clean 2×1-reconstructed Si(001) with two top layers of Ge, reaction Si2H6(g) → SiH3* + SiH3* (dissociative adsorption; the two halves go to neighbouring atoms of two dimers in one row) at whichever two nearby dimer atoms give the lowest path (bare Ge and bare Ge), A = 2.36 nm² per surface cell by transition-state theory on HSE06-D3(BJ)//r²SCAN+rVV10 (remark: r2SCAN+rVV10 missed its lab check on barriers) → log10 of the rate of crossing the barrier in s⁻¹ (from the gas at 1 Torr, per free site, 400 °C) -0.7, log10 of the rate of crossing the barrier in s⁻¹ (from the gas at 1 Torr, per free site, 600 °C) -0.1, log10 of the rate of crossing the barrier in s⁻¹ (from the gas at 1 Torr, per free site, 800 °C) 0.2, log10 of the rate of crossing the barrier in s⁻¹ (from the gas at 1 Torr, per free site, 1000 °C) 0.5, log10 of the rate constant of crossing the barrier in s⁻¹ (from the adsorbed state, 400 °C) 4.7, log10 of the rate constant of crossing the barrier in s⁻¹ (from the adsorbed state, 600 °C) 6.3
clean InAs(001) with the β2(2×4) reconstruction, reaction AsH3(g) → AsH2* + H* (dissociative adsorption) at the two atoms of one dimer (bare As and bare As), topmost dimer, cell area 2.96 nm² by transition-state theory on rev-vdW-DF2//r²SCAN+rVV10 (remark: r2SCAN+rVV10 missed its lab check on barriers; the saddle may be that of another motion) → log10 of the rate of crossing the barrier in s⁻¹ (from the gas at 1 Torr, per free site, 400 °C) -2.1, log10 of the rate of crossing the barrier in s⁻¹ (from the gas at 1 Torr, per free site, 550 °C) -1.1, log10 of the rate of crossing the barrier in s⁻¹ (from the gas at 1 Torr, per free site, 700 °C) -0.3, log10 of the rate constant of crossing the barrier in s⁻¹ (from an intermediate, 400 °C) 3.5, log10 of the rate constant of crossing the barrier in s⁻¹ (from an intermediate, 550 °C) 5.2, log10 of the rate constant of crossing the barrier in s⁻¹ (from an intermediate, 700 °C) 6.4
(2×1)-reconstructed Si(100) surface with each dimer atom capped by a single F, etch step (*Si)2(*SiF)SiF + HCl(g) → (*Si)2SiClF + *SiHF (HCl breaking the Si-Si dimer bond), simulation cell of 1.18 nm² by transition-state theory on RPBE//r²SCAN+rVV10 (remark: r2SCAN+rVV10 missed its lab check on barriers) → log10 of the rate of crossing the barrier in s⁻¹ (from the gas at 1 Torr, per free site, 25 °C) -25.6, log10 of the rate of crossing the barrier in s⁻¹ (from the gas at 1 Torr, per free site, 250 °C) -13.4, log10 of the rate of crossing the barrier in s⁻¹ (from the gas at 1 Torr, per free site, 600 °C) -6.8
β-Si3N4(0001) with 6.0 NH2 and 6.0 NH per nm², etch step (*N)2(*NH)Si(NH2) + HF(g) → (*N)(*NH)SiF(NH2) + *NH (HF breaking the Si-N back bond (to *N)), 1.50 nm² cell by transition-state theory on r²SCAN+rVV10 (remark: this method missed its lab check on barriers; a higher saddle may lie on the way) → log10 of the rate of crossing the barrier in s⁻¹ (from the gas at 1 Torr, per free site, 250 °C) -8.5, log10 of the rate of crossing the barrier in s⁻¹ (from the gas at 1 Torr, per free site, 600 °C) -4.1, log10 of the rate constant of crossing the barrier in s⁻¹ (from the adsorbed state, 25 °C) -19.5, log10 of the rate constant of crossing the barrier in s⁻¹ (from the adsorbed state, 250 °C) -5.8, log10 of the rate constant of crossing the barrier in s⁻¹ (from the adsorbed state, 600 °C) 1.5
α-cristobalite SiO2(101) at a single-silanol coverage of 4.9 groups/nm², etch step (*O)2ZrF2 + H2O(g) → (*O)ZrF2(OH)···*OH (H2O adding across the Zr-O back bond; once the site has reacted with 1 HF; Zr in place of the reacting Si atom; the site also has a dative bond to *OH), simulation cell of 1.63 nm² by transition-state theory on rev-vdW-DF2//r²SCAN+rVV10 (remark: r2SCAN+rVV10 missed its lab check on barriers) → log10 of the rate of crossing the barrier in s⁻¹ (from the gas at 1 Torr, per free site, 250 °C) 3.6, log10 of the rate of crossing the barrier in s⁻¹ (from the gas at 1 Torr, per free site, 600 °C) 3.2, log10 of the rate constant of crossing the barrier in s⁻¹ (from the adsorbed state, 25 °C) 2.0, log10 of the rate constant of crossing the barrier in s⁻¹ (from the adsorbed state, 250 °C) 6.5, log10 of the rate constant of crossing the barrier in s⁻¹ (from the adsorbed state, 600 °C) 8.9
otherwise hydrogen-terminated Ge(110) surface, reaction SiH4(g) → SiH3* + H* (dissociative adsorption) at two bonded surface atoms (bare Ge and bare Ge), A = 1.36 nm² per surface cell by transition-state theory on RPBE//r²SCAN+rVV10 (remark: r2SCAN+rVV10 missed its lab check on barriers) → log10 of the rate of crossing the barrier in s⁻¹ (from the gas at 1 Torr, per free site, 300 °C) -6.7, log10 of the rate of crossing the barrier in s⁻¹ (from the gas at 1 Torr, per free site, 400 °C) -5.3, log10 of the rate of crossing the barrier in s⁻¹ (from the gas at 1 Torr, per free site, 500 °C) -4.2
aminated monoclinic HfO2(001) surface carrying 3.8 μ-NH2 and 3.8 μ-OH groups per nm², etch step *Hf + *OH + HI(g) → *Hf-I + H2O(g) (HI turning OH into H2O), surface area of 1.06 nm² per cell by transition-state theory on RPBE//r²SCAN+rVV10 (remark: not checked against measurements; the products lie above the transition state; the surface is metastable, as it has a lower form) → log10 of the rate of crossing the barrier in s⁻¹ (from the gas at 1 Torr, per free site, 25 °C) -2.7, log10 of the rate of crossing the barrier in s⁻¹ (from the gas at 1 Torr, per free site, 250 °C) -0.6, log10 of the rate of crossing the barrier in s⁻¹ (from the gas at 1 Torr, per free site, 600 °C) 0.7
H-covered In0.5Ga0.5P(001)-2×2, reaction GaCH3(g) + H* → GaH(CH3)* (insertion in a surface bond) at a surface P atom, one H on each dimer, 1.28 nm² cell by transition-state theory on rev-vdW-DF2//r²SCAN+rVV10 (remark: not checked against measurements; one random arrangement of the alloy) → log10 of the rate of crossing the barrier in s⁻¹ (from the gas at 1 Torr, per free site, 400 °C) 3.4, log10 of the rate of crossing the barrier in s⁻¹ (from the gas at 1 Torr, per free site, 550 °C) 3.2, log10 of the rate of crossing the barrier in s⁻¹ (from the gas at 1 Torr, per free site, 700 °C) 3.2, log10 of the rate constant of crossing the barrier in s⁻¹ (from the adsorbed state, 400 °C) 8.7, log10 of the rate constant of crossing the barrier in s⁻¹ (from the adsorbed state, 550 °C) 9.4, log10 of the rate constant of crossing the barrier in s⁻¹ (from the adsorbed state, 700 °C) 9.8
Cu (110) surface, no adsorbates, etch step NF3(g) → F (on 2 Cu) + NF2 (on 2 Cu) (NF3 breaking its N-F bond), surface area of 1.08 nm² per cell by transition-state theory on r²SCAN+rVV10 (remark: not checked against measurements) → log10 of the rate of crossing the barrier in s⁻¹ (from the gas at 1 Torr, per free site, 600 °C) 4.1
otherwise H-terminated GaN(0001), reaction Ga(CH3)3(g) + NH2* → NH(Ga(CH3)2)* + CH4(g) (exchange with a surface group; the two bonds swap partners) at a surface Ga atom, three-quarters of the surface atoms H-terminated, an adjacent Ga among them, A = 1.05 nm² per cell by transition-state theory on RPBE//r²SCAN+rVV10 (remark: not checked against measurements; other bonds change too; the surface rearranged as it relaxed) → log10 of the rate of crossing the barrier in s⁻¹ (from the gas at 1 Torr, per free site, 700 °C) -7.3, log10 of the rate of crossing the barrier in s⁻¹ (from the gas at 1 Torr, per free site, 900 °C) -6.0, log10 of the rate of crossing the barrier in s⁻¹ (from the gas at 1 Torr, per free site, 1100 °C) -5.0
H-covered 4H-SiC(000-1), reaction SiCl2(g) + H* → SiHCl2* (insertion in a surface bond) at a surface C atom, 0.98 nm² cell by transition-state theory on rev-vdW-DF2//r²SCAN+rVV10 (remark: not checked against measurements) → log10 of the rate of crossing the barrier in s⁻¹ (from the gas at 1 Torr, per free site, 1100 °C) -3.3, log10 of the rate of crossing the barrier in s⁻¹ (from the gas at 1 Torr, per free site, 1350 °C) -2.3, log10 of the rate of crossing the barrier in s⁻¹ (from the gas at 1 Torr, per free site, 1600 °C) -1.6, log10 of the rate constant of crossing the barrier in s⁻¹ (from the adsorbed state, 1100 °C) 5.7
InP(100)-(2×2), ending in P dimers with one H each, etch step *PH + HBr(g) → Br (on 2 In) + *PH-H (HBr splitting its H-Br bond), surface area of 1.39 nm² per cell by transition-state theory on RPBE//r²SCAN+rVV10 (remark: not checked against measurements) → log10 of the rate of crossing the barrier in s⁻¹ (from the gas at 1 Torr, per free site, 25 °C) -6.0, log10 of the rate of crossing the barrier in s⁻¹ (from the gas at 1 Torr, per free site, 250 °C) -2.2, log10 of the rate of crossing the barrier in s⁻¹ (from the gas at 1 Torr, per free site, 600 °C) 0.0
a-Al2O3 surface, F surface density 7.2 nm⁻², ligand transfer F* + SiHCl(CH3)2 → Cl* + SiHF(CH3)2, which hands Cl to a top Al atom (originally bonded to 2 O and 2 F), surface area of 1.11 nm² per cell by transition-state theory on RPBE//r²SCAN+rVV10 (remark: r2SCAN+rVV10 missed its lab check on barriers; one patch of a glass that a learned potential made; the barrier may be largely the molecule's release from another site; the surface is metastable, as it has a lower form) → log10 of the rate of crossing the barrier in s⁻¹ (from the gas at 1 Torr, per free site, 150 °C) -10.2, log10 of the rate of crossing the barrier in s⁻¹ (from the gas at 1 Torr, per free site, 250 °C) -8.2, log10 of the rate of crossing the barrier in s⁻¹ (from the gas at 1 Torr, per free site, 350 °C) -6.9
β-phase Ga2O3(010) surface after hydroxylation, with areal densities of 5.8 nm⁻² for terminal OH and 5.8 nm⁻² for bridging OH, reaction O-ZnEt* + H2O → O-Zn(OH)* + C2H6 (co-reactant's ligand exchange; following O-H* + ZnEt2 → O-ZnEt* + C2H6; the grafted Zn is bonded to one O and two OH of the surface), A = 1.37 nm² per surface cell by transition-state theory on rev-vdW-DF2//r²SCAN+rVV10 (remark: r2SCAN+rVV10 missed its lab check on barriers; the barrier may be largely the molecule's release from another site) → log10 of the rate of crossing the barrier in s⁻¹ (from the gas at 1 Torr, per free site, 100 °C) 2.7, log10 of the rate of crossing the barrier in s⁻¹ (from the gas at 1 Torr, per free site, 200 °C) 2.4, log10 of the rate of crossing the barrier in s⁻¹ (from the gas at 1 Torr, per free site, 300 °C) 2.2, log10 of the rate of crossing the barrier in s⁻¹ (from the gas at 1 Torr, per free site, 400 °C) 2.1, log10 of the rate constant of crossing the barrier in s⁻¹ (from the adsorbed state, 100 °C) 5.4, log10 of the rate constant of crossing the barrier in s⁻¹ (from the adsorbed state, 200 °C) 7.0
clean anatase TiO2 (001) slab, etch step *TiF + HF(g) → *TiF-F + H (on 1 OH) (HF splitting its H-F bond; once the site has reacted with 1 HF), surface area of 1.28 nm² per cell by transition-state theory on ωB97M-V//r²SCAN+rVV10 (remark: not checked against measurements; a barrierless path may exist; a lower path may exist) → log10 of the rate of crossing the barrier in s⁻¹ (from the gas at 1 Torr, per free site, 250 °C) 0.7, log10 of the rate of crossing the barrier in s⁻¹ (from the gas at 1 Torr, per free site, 600 °C) 1.8, log10 of the rate constant of crossing the barrier in s⁻¹ (from the adsorbed state, 25 °C) -2.0, log10 of the rate constant of crossing the barrier in s⁻¹ (from the adsorbed state, 250 °C) 4.6, log10 of the rate constant of crossing the barrier in s⁻¹ (from the adsorbed state, 600 °C) 8.2